Simulation summary

## a shorted capacitor of tetragonal (P4mm) PbZr0.5Ti0.5O3 (001) between Ni-ended NiAl(001) electrodes, 16 cation planes thick, ending in (Zr,Ti)O2 below and PbO above, ordered alloy, CsCl-type NiAl strained to fit the film, abrupt single-domain model, polarized toward the top interface, at the interface that the polarization points away from
r²SCAN+rVV10 results
remark: not checked against measurements
number of contacts from film Ti to electrode Ni, normalized by interface area: 12.6 per nm²
minimum d(Ti–Ni) across the interface (film Ti, electrode Ni): 2.96 Å
avg. contact length, film Ti to electrode Ni: 2.99 Å
number of contacts from film Zr to electrode Al, normalized by interface area: 3.1 per nm²
minimum d(Zr–Al) across the interface (film Zr, electrode Al): 3.47 Å
avg. contact length, film Zr to electrode Al: 3.47 Å